We ran DFT-r2SCAN on PtV4N3 (P63/mmc) and found that its volumetric mass density is 9.09 g/cm^3, its formation energy with respect to competing phases is 147 meV per atom, its cohesive energy (E_coh) is 5.88 eV/atom and its electronic density of states at the Fermi level N(E_F) is 0.59 per eV per atom. We ran DFT-r2SCAN on Rh3V2O10 (P42/mnm, No. 136) and found that its volumetric mass density is 6.23 g/cm^3, its formation energy with respect to competing phases is 19 meV per atom, its cohesive energy (E_coh) is 5.26 eV/atom and its electronic density of states at the Fermi level N(E_F) is 0.04 per eV per atom. When Sn2SiTe6 (P1, No. 1) is calculated with r2SCAN+rVV10, the volumetric mass density is 5.92 g/cm^3, the formation energy with respect to competing phases is 32 meV per atom, the cohesive energy (E_coh) is 3.11 eV/atom and the electronic density of states at the Fermi level N(E_F) is 0.25 per eV per atom. We ran DFT-r2SCAN on GeW2O6 (Cmcm) and found that its volumetric mass density is 6.90 g/cm^3, its formation energy with respect to competing phases is 78 meV per atom, its cohesive energy (E_coh) is 6.09 eV/atom and its electronic density of states at the Fermi level N(E_F) is 0.16 per eV per atom. When Al2RuO6 (Pbcn) is calculated with DFT-r2SCAN, the volumetric mass density is 4.98 g/cm^3, the formation energy with respect to competing phases is 60 meV per atom, the cohesive energy (E_coh) is 5.58 eV/atom and the electronic density of states at the Fermi level N(E_F) is 0.11 per eV per atom. When ZnAl2SnO6 (P21/c) is calculated with r2SCAN+rVV10, the volumetric mass density is 5.64 g/cm^3, the formation energy with respect to competing phases is 75 meV per atom and the cohesive energy (E_coh) is 5.55 eV/atom. When VCrGe2 (P21/c, No. 14) is calculated with DFT-r2SCAN, the volumetric mass density is 6.71 g/cm^3, the formation energy with respect to competing phases is 32 meV per atom, the cohesive energy (E_coh) is 4.12 eV/atom and the electronic density of states at the Fermi level N(E_F) is 0.33 per eV per atom. We ran r2SCAN+rVV10 on ScHf(CN2)2N (C2/m, No. 12) and found that its volumetric mass density is 4.48 g/cm^3, its formation energy with respect to competing phases is 7 meV per atom and its cohesive energy (E_coh) is 6.65 eV/atom. We ran r2SCAN+rVV10 on GeSiSe4 (C2/m) and found that its volumetric mass density is 4.30 g/cm^3, its formation energy with respect to competing phases is 2 meV per atom and its cohesive energy (E_coh) is 3.68 eV/atom. When BaNiC (C2/m) is calculated with DFT-r2SCAN, the volumetric mass density is 5.84 g/cm^3, the formation energy with respect to competing phases is 148 meV per atom, the cohesive energy (E_coh) is 4.74 eV/atom and the electronic density of states at the Fermi level N(E_F) is 0.42 per eV per atom. We ran r2SCAN+rVV10 on SnIr2O7 (Immm, No. 71) and found that its volumetric mass density is 8.44 g/cm^3, its formation energy with respect to competing phases is 147 meV per atom, its cohesive energy (E_coh) is 4.90 eV/atom and its electronic density of states at the Fermi level N(E_F) is 0.23 per eV per atom. We ran r2SCAN+rVV10 on Ti3PtP2 (Cmcm, No. 63) and found that its volumetric mass density is 7.11 g/cm^3, its formation energy with respect to competing phases is 70 meV per atom, its cohesive energy (E_coh) is 5.83 eV/atom and its electronic density of states at the Fermi level N(E_F) is 0.61 per eV per atom.